First-principles data

BaGa (space group R-3m), +1.5% uniaxial deformation along [11-20]; DFT (PBEsol) (remark: without LO-TO splitting); ω_max(Γ): 213 cm^-1
WMoS2Se2 (space group P-6m2); BEEF-vdW (remark: without LO-TO splitting); ω_max(Γ): 413 cm^-1
corundum-type V2O3 (space group R-3c), -3.6% biaxial strain in the (10-10) plane; PET-OMat-S (machine-learned potential) (remark: without LO-TO splitting); ω_max(Γ): 685 cm^-1
SbSBr (space group P3m1); rev-vdW-DF2 (remark: without LO-TO splitting); ω_max(Γ): 270 cm^-1
TaPt (space group Pmma), -2% uniaxial deformation along [001]; r2SCAN meta-GGA (remark: without LO-TO splitting); ω_max(Γ): 178 cm^-1
PtNbSe4 (space group P2/m); r2SCAN+D3(BJ) (remark: without LO-TO splitting); ω_max(Γ): 244 cm^-1
La2S2BrI (space group Pmm2); MACE-MPA-0+D3(BJ) (machine-learned potential) (remark: doubtful: it relaxed to a cell whose proportions differ from the given one's by over 8%; without LO-TO splitting); ω_max(Γ): 261 cm^-1
Rb4RuO4 (space group C2/m); DFT (PBEsol) (remark: without LO-TO splitting); ω_max(Γ): 687 cm^-1
ordered Mg0.5Zn0.5S (space group I-42d), pressure: 1 GPa; r2SCAN meta-GGA (remark: without LO-TO splitting); ω_max(Γ): 364 cm^-1
WMoIrNi (space group Pmmm); r2SCAN meta-GGA (remark: without LO-TO splitting); ω_max(Γ): 222 cm^-1
LiAgSc2S4 (space group I-4); PET-MAD-S 1.6 (machine-learned potential) (remark: without LO-TO splitting); ω_max(Γ): 346 cm^-1
HfSSe (space group P3m1), -1.6% biaxial strain in the (0001) plane; PET-OMat-S+D3(BJ) (machine-learned potential) (remark: without LO-TO splitting); ω_max(Γ): 332 cm^-1
Ca2MgCrO6 (space group I4/m); DFT (PBEsol) (remark: without LO-TO splitting); ω_max(Γ): 776 cm^-1
CrB-type YGe; r2SCAN meta-GGA (remark: without LO-TO splitting); ω_max(Γ): 207 cm^-1
MgPb2I6 (space group C2/m), +3% axial strain along [010] at fixed cross-section; PET-MAD-S 1.6+D3(BJ) (machine-learned potential) (remark: without LO-TO splitting); ω_max(Γ): 208 cm^-1
La2Sn2S3OCl2 (space group Pm), on the lattice of La2Pb2S3OCl2; r2SCAN meta-GGA (remark: without LO-TO splitting); ω_max(Γ): 425 cm^-1
CdHfO3 (space group R-3); r2SCAN meta-GGA (remark: without LO-TO splitting); ω_max(Γ): 655 cm^-1
ordered Sn0.25Ge0.75S2 (space group P-4); DFT (PBEsol) (remark: without LO-TO splitting); ω_max(Γ): 404 cm^-1
InAgAs2 (space group P2/m); DFT (PBEsol) (remark: without LO-TO splitting); ω_max(Γ): 217 cm^-1
GePtO4 (space group I41md); SevenNet-l3i5 (machine-learned potential) (remark: without LO-TO splitting); ω_max(Γ): 747 cm^-1
SrSnNb2O8 (space group C2/m); DFT (PBEsol) (remark: without LO-TO splitting); ω_max(Γ): 896 cm^-1
RhAl3S6 (space group R-3), +1.6% uniaxial strain along [0001]; DFT (PBEsol) (remark: without LO-TO splitting); ω_max(Γ): 396 cm^-1
Li2PtS2 (space group Cmc21); r2SCAN meta-GGA (remark: without LO-TO splitting); ω_max(Γ): 358 cm^-1
InPO4 (space group Cmmm), +5.4% shear strain between [010] and [100]; r2SCAN meta-GGA (remark: without LO-TO splitting); ω_max(Γ): 870 cm^-1
SrCu2 (space group I41/amd); PET-MAD-S 1.6 (machine-learned potential) (remark: without LO-TO splitting); ω_max(Γ): 194 cm^-1
V3Cr (space group Immm); DFT (PBEsol) (remark: without LO-TO splitting); ω_max(Γ): 301 cm^-1
BaCuSn (space group P-6m2), on the lattice of BaAuSn; DFT (PBEsol) (remark: without LO-TO splitting); ω_max(Γ): 120 cm^-1
LaCu3B (space group Pm-3m); HSE06 hybrid DFT (remark: without LO-TO splitting); ω_max(Γ): 447 cm^-1
Nb4GePN2 (space group P-6m2); PET-OMat-S (machine-learned potential) (remark: without LO-TO splitting); ω_max(Γ): 470 cm^-1
Li2CuSn (space group F-43m); r2SCAN meta-GGA (remark: without LO-TO splitting); ω_max(Γ): 382 cm^-1
Zn2Cd2SeTe3 (space group C2); HSE06 hybrid DFT (remark: without LO-TO splitting); ω_max(Γ): 193 cm^-1
Ga2TeSSe (space group Cc); r2SCAN meta-GGA (remark: without LO-TO splitting); ω_max(Γ): 353 cm^-1